Computed values

Crystal & Space group & System & Theory & Remark & Result \\
\hline
wurtzite AlN & #186 & S–Ti defect pair ($\mathrm{S_{N}}$–$\mathrm{Ti_{Al}}$), charge +1, spin 1/2, about Cs symmetry, nucleus: Al with 4 N at 1.86 to 1.94 Å, 2.76 Å from the atom with the most spin, mean of 2 alike & PBEsol on HSE06 geometries & the sign means little, as η is near 1 & ²⁷Al nuclear quadrupole coupling constant (NQCC) -4.58 MHz \\
α-Al$_{2}$O$_{3}$ & #167 & Pt incorporated on the Al sublattice ($\mathrm{Pt_{Al}}$), charge 0, spin 1/2, about C1 symmetry, nucleus: Al with 6 O at 1.84 to 1.99 Å, 2.81 Å from the atom with the most spin & PBEsol on HSE06 geometries & - & ²⁷Al nuclear quadrupole coupling constant (NQCC) 1.66 MHz; ∫(ρ↑ − ρ↓) dV over the atom's Voronoi cell -0.001 electrons \\